| crystal | symmetry | system | method | remark | energy of substitution [eV] |
|---|---|---|---|---|---|
| AlCs2F5 | P4/mmm | Ga atom occupying an Al lattice site, site fraction 1/4 | LDA | doubtful: it includes the strain energy of another functional's geometry | 3.77 |
| NbCu3S2Te2 | Cmm2 | P atom occupying a S lattice site, site fraction 1/8 | GGA-PBEsol | - | 1.61 |